DFT results

r2SCAN+rVV10 run on Cr2CuAs2 (space group P4/nmm) finished: net spin moment = 0.0 μB/atom
r2SCAN+rVV10 run on BiCrBPTe6 (space group P1) finished: ΔH_f = -0.1 eV per atom
r2SCAN+rVV10 run on WSbO5 (space group P1) finished: theoretical density = 7.31 g/cc, energy above the lowest-energy combination of other phases = 27 meV/atom, cohesive energy = 5.61 eV per atom
r2SCAN meta-GGA run on kesterite Cu2ZnSiS4 finished: ΔH_f = -0.7 eV per atom
r2SCAN meta-GGA run on Nb2BN (space group Cmcm) finished: incompressibility = 299 GPa
r2SCAN+rVV10 run on PtIn2Te5 (space group R-3m) finished: theoretical density = 7.80 g/cc, energy above the lowest-energy combination of other phases = 34 meV/atom, cohesive energy = 3.38 eV per atom, density of states at the Fermi level = 0.20 per eV per atom
r2SCAN meta-GGA run on Sr3PtN2S2 (space group P4/mmm) finished: volume per atom = 22 Å³/atom
r2SCAN meta-GGA run on HfGa (space group C2/c), spin polarization neglected finished: computed E_gap = 0.0 eV